First-principles data

r²SCAN+rVV10 run on polar orthorhombic (Pca21) ZrO2 with Gd on 3.12% of the cation sites, Ga on 3.12% of the cation sites and compensating vacancies on 1.56% of the O sites, stress-free, one quasi-random Zr30GdGaO63 cell, lowest unconstrained path found for polarization reversal in 32 formula units (remark: 4f levels left out) finished: volume per cation site (at the transition state) = 34.01 Å³, theoretical band gap (at the transition state) = 4.22 eV
ωB97X-D3(BJ) run on gaseous V(SiH3)3⁺, quartet, rearranged, cation of: tris(silyl)vanadium finished: zero-point energy = 2.101 eV
r2SCAN run on B at the Mo(110)/TaN(0001) coincidence interface with Ta-terminated WC-type TaN, area per solute 1.05 nm², supercell with 15:14 surface cells, rotation angle 0.4°, in-plane strains in TaN of 1.4% and -0.7% (remark: this method missed its lab check; an idealized interface, with no sites tried inside the TaN; the host has moments that may be an artifact) finished: Rice-Wang change in the work of separation per solute atom (negative if embrittling) (solute on the TaN fracture surface) = 0.04 eV, change in the work of separation per area (solute on the TaN fracture surface) = 0.01 J/m²
PBEsol run on GaN:Lu (8.33 cat%), layered hexagonal structure with the layers fixed flat, lattice-matched in plane to wurtzite (0001), biaxially strained by +2%, one SQS supercell (Ga44Lu4N48) (remark: not checked against measurements) finished: lattice constant a = 3.290 Å, lattice constant c = 4.867 Å
RPBE run on GB diffusion of Fe in fcc Cu, Σ9 (221)[1-10] symmetric tilt boundary (remark: the same calculation in r2SCAN missed its lab check) finished: segregation energy from its most stable site in bulk Cu (negative if bound) = -0.03 eV
r2SCAN run on polar orthorhombic (Pca21) Hf0.5Zr0.5O2 with Gd on 6.25% of the cation sites and compensating vacancies on 1.56% of the O sites, clamped to the polar phase's (111) plane at -2% biaxial strain, in its own lowest orientation, one quasi-random Hf15Zr15Gd2O63 cell (remark: not checked against measurements) finished: energy relative to the polar Pca21 film = -0.5 meV per formula unit
r²SCAN+rVV10//rev-vdW-DF2 run on the reaction CNH2* → CNH* + H* on Si-terminated TiSi(210) (axes b < c < a) (remark: the same calculation in rev-vdW-DF2 missed its lab check) finished: activation barrier from the adsorbed reactant = 1.22 eV
optB88-vdW//rev-vdW-DF2 run on Co(Me-amd)2 adsorbed on Si-terminated CoSi2(111), Me-amd: N,N'-dimethylacetamidinate (remark: the same calculation in rev-vdW-DF2 missed its lab check) finished: adsorption energy (negative if bound) = -4.09 eV, formation energy (against Co(s), CH4(g), NH3(g) and H2(g)) = 6.28 eV
RPBE on rescaled r²SCAN geometries run on Al3Sc (#221), freestanding 3.06-nm-thick (100)-oriented thin film, conduction along [010] at 300 K, 15 layers of atoms, each face ending in aluminum (remark: not checked against measurements) finished: ballistic conductance per width = 20.7 G₀/nm, ballistic conductance per cross-sectional area = 0.518 ×10¹⁵ S/m², ratio to the bulk's ballistic conductance per area = 0.902, ratio to the bulk's conductivity (at the same constant relaxation time) = 0.877
r2SCAN run on Co (#194), with an isotropic external pressure maintained at 4 GPa finished: lattice constant a = 2.456 Å, lattice constant c = 3.990 Å
HSE06 on r²SCAN geometries run on amorphous InGaZnO4, O atom (bonded to 2 In, 1 Ga and 1 Zn; 2.86 Å from the defect) at interstitial H (charge +1; as a hydroxyl; nearest metals In at 2.5 Å, In at 2.7 Å, Ga at 2.7 Å, Ga at 2.9 Å and In at 3.1 Å) (remark: such values missed their lab check; a learned potential made the glass) finished: quadrupole coupling C_Q of ¹⁷O = 2.66 MHz
r²SCAN-D4//PBE0-D3(BJ) run on the gas-phase reaction Ti(NHtBu)(OMe)3 → Ti(OMe)3 + NHtBu (remark: not checked against measurements) finished: bond dissociation enthalpy at 298 K = 323.8 kJ/mol
ωB97X-D3(BJ) run on gaseous SiHClBr⁺, singlet, cation of: bromochlorosilyl radical finished: zero-point energy = 0.315 eV
ωB97M-V/C-PCM//B3LYP-D4 with no outer waters and a literature proton hydration energy run on addition of H2O to [Ge(C6H4O2)(OH)3]⁻ with loss of H⁺ to form [Ge(C6H4O2)(OH)4]²⁻ in aqueous media, ligand, in any protonation state: catecholate (remark: the same calculation in ωB97M-V/SMD missed its lab check) finished: pKa at 25 °C = 18.9
ωB97M-V//ωB97X-D3(BJ) run on gaseous Nb(OEt)5, name: pentaethoxoniobium finished: Nb 4d share of the extra electron's orbital in the relaxed anion = 78 %, O 2p share of the extra electron's orbital in the relaxed anion = 12 %, share of the extra electron's orbital in the relaxed anion that lies outside the free atoms' occupied shells = 5 %, root-mean-square radius of the extra electron's orbital in the relaxed anion = 1.4 Å
PBEsol ΔSCF on r²SCAN+rVV10 geometries run on pristine Rh(111), C atom (in CO; bonded to O, and to 3 Rh of the surface) of the adsorbed product of the step CoCp(CO)2 → Co(C5H5)(CO)* + CO*, adsorption density 1.01 nm⁻² (remark: not checked against measurements; the product may have lower forms) finished: core-level C 1s binding-energy shift (relative to C bonded to O and Co in gaseous CoCp(CO)2, after adding the adsorbate-free surface's work function) = -2.15 eV
r²SCAN+rVV10 run on a-SiO2 with a surface OH coverage of 4.1 per nm², reaction O-H* + SiH3Cl → O-SiH3* + HCl, supercell area of 1.45 nm² (remark: one patch of a glass that a learned potential made; the reference surface relaxed to a lower form; the slab has a lower form) finished: H-Cl distance at the transition state (a bond that the reaction forms) = 2.31 Å, Si-O distance at the transition state (a bond that the reaction forms) = 1.98 Å, O-H distance at the transition state (a bond that the reaction breaks) = 0.97 Å, Si-Cl distance at the transition state (a bond that the reaction breaks) = 2.35 Å, lower bound on the transition state's imaginary frequency = 109 cm-1, zero-point correction to the transition-state energy (relative to the separated reactants) = 0.05 eV
a mean-field microkinetic model on optB88-vdW//rev-vdW-DF2 (worse than guessing on published processes) run on thermal ALD of PtSi on Si-terminated PtSi(011) (axes b < a < c) from PtF6, then SiH3N(CH3)2, doses: 10 Pa for 2 s then 100 Pa for 10 s, with 5 s purges (remark: this model missed its lab check; some by-products' volatility is assumed; saturation is unsure, as dense layers rebuild the surface; self-limited growth, off the film's composition, with solid C favoured; the outcome rests on a by-product's vapour pressure, which is very unsure) finished: net Pt growth per cycle (100 °C) = 1.0 atoms/nm², net Si growth per cycle (100 °C) = 0.00 atoms/nm²
r²SCAN+rVV10 run on polar orthorhombic (Pca21) Hf0.5Zr0.5O2 with Ce on 6.25% of the cation sites, (111) film at -1% biaxial strain, one quasi-random Hf15Zr15Ce2O64 cell finished: volume per cation site = 33.63 Å³, mean polar displacement of the anions from their fluorite sites = 0.284 Å, mean in-plane stress (positive if tensile) = -3.7 GPa
r²SCAN+rVV10 run on 3-atom Pd cluster on the bare TiN(100) surface, most stable three-dimensional or standing geometry finished: shortest Pd-Pd distance within the cluster = 2.52 Å, shortest distance to a surface N atom = 2.03 Å, net Bader charge on the cluster = -0.86 e, net Hirshfeld spin moment on the cluster = 0.0 μB, adhesion energy against the free cluster frozen in this shape (positive if bound) = 5.52 eV
ωB97X-D3(BJ) run on the gas-phase abstraction TiCpCl3 + SiH3 → TiCpCl2 + SiH3Cl finished: reaction entropy at 298 K and 1 bar = 4.4 J/(mol K), zero-point contribution to the reaction enthalpy = 7.0 kJ/mol
HSE06 run on Al2O3 on GaN(0001), O atom (bonded to 1 H at 0.97 Å and 2 Al at 1.85 to 2.05 Å; bonded to the added H; 3.9 Å into the amorphous Al2O3 from the interface at the N face (000-1) of GaN) at interstitial H (charge +1; 3.5 Å into the amorphous Al2O3 from the interface at the N face (000-1) of GaN) in a stack (remark: one small model of the interface; the glass has partly ordered; includes a wider rearrangement of the stack) finished: intrinsic-atomic-orbital (IAO) charge of O (ground state) = -0.77 e
r²SCAN + transition-state theory with r²SCAN vibrations run on TiSi2 (#70), off-stoichiometric, +0.2 at.% Ti, cell setting with c > b > a (remark: this method missed its lab check on diffusion in compounds; leaves out a mechanism that could be faster; a lower path may exist) finished: Arrhenius activation energy at 300 °C of the net-transport (not tracer) diffusivity of Ti (along b) = 3.35 eV, log10 of the net-transport (not tracer) diffusivity of Ti in cm²/s at 100 °C (along b) = -46.3, log10 of the net-transport (not tracer) diffusivity of Ti in cm²/s at 300 °C (along b) = -30.5, log10 of the net-transport (not tracer) diffusivity of Ti in cm²/s at 400 °C (along b) = -26.1, prefactor of the net-transport (not tracer) diffusivity of Ti (along b) = 0.09 cm²/s, activation volume of the net-transport (not tracer) diffusivity of Ti (along b) = 0.60 atomic volumes
ωB97M-V//ωB97X-D3(BJ) run on F atom loss from gas-phase SiFI⁻ to give SiI⁻ (remark: not checked against measurements) finished: dissociation energy at 0 K = 5.88 eV
HSE06 run on beta-Si3N4 (#176), interstitial silicon (Si(i)), q = -1, S = 1/2, approximate Cs symmetry finished: net spin on all the N atoms = 0.29 electrons, net spin on all the Si atoms = 0.71 electrons
r2SCAN run on asymmetric 38.8° grain boundary (-8 -11 10)/(16 -5 -2) (Σ95) in fcc Ir finished: excess volume per area = 0.41 Å, shortest Ir-Ir distance = 2.42 Å
HSE06 run on La on Si's site in a stack of amorphous SiO2 between W(110) electrodes with 1.8 more O per nm², 3.0 Å from the electrode's outer plane at interface 1, at a site bonded to 4 O, 8.8×10¹³ per cm² (remark: one site in one model; the defect moves or rebonds away from this site; includes another atom's leaving its site; a hybrid's energy for a metal is a doubtful reference; not checked against measurements) finished: formation energy at the electrode's Fermi level (against double hcp La and Si) = -3.13 eV
r2SCAN run on Cu2Al3 (#164), paired Cu and Al vacancies (remark: not checked against measurements; its lowest form is 2 × Cu vacancy plus Cu on Al's site) finished: binding energy (positive if they attract) (2 × Cu vacancy and Cu on Al's site) = 0.21 eV
harmonic transition-state theory on rev-vdW-DF2 run on reaction Ru(acac)2(CO)2* → Ru(CH3C(O)CC(CH3)O)(acac)(CO)2* + H* on Al-terminated RuAl(100) precovered with 1.9 acac per nm², 1.61 nm² cell, acac: acetylacetonate (remark: this method missed its lab check on clean surfaces' barriers; the barrier may be too high, as the path starts above the reactants' lowest state; any barrier to entering the layer is left out; may be too fast, as any rise to the separated fragments isn't counted) finished: log10 of the reaction probability per collision from the gas (300 °C, if the layer doesn't block it) = 0.0
RPBE run on fcc Ag, phosphorus on a lattice site (PAg) (remark: the same calculation in PBEsol missed its lab check) finished: relaxation volume = -3.1 Å³, slope of the formation energy with tensile biaxial strain in the (111) plane = 17 meV/%, slope of the formation energy with tensile strain under uniaxial stress along [100] = 2 meV/%
B3LYP-D4/C-PCM with 12 explicit outer waters run on monoanion [VOF2(OH)(H2O)]⁻ in water solution, trigonal bipyramidal, doublet finished: mean bond length from V to F = 1.890 Å, mean bond length from V to oxo = 1.631 Å, mean bond length from V to hydroxide = 1.882 Å, mean bond length from V to water = 2.066 Å, number of hydrogen bonds donated to the outer waters = 3, number of hydrogen bonds accepted from the outer waters = 7
HSE06+rVV10 on r²SCAN+rVV10 geometries run on one Au atom on a free-standing 1H-MoSe2 sheet with an isolated Mo vacancy (remark: the same calculation in r2SCAN+rVV10 missed its lab check) finished: binding energy (at its deepest site, against the free atom, positive if bound) = 4.50 eV, energy relative to the free atom (at the transition state for passing through) = -4.49 eV, energy relative to an adatom on the pristine sheet (at its deepest site) = -3.61 eV, energy relative to an adatom on the pristine sheet (at the transition state for passing through) = -3.61 eV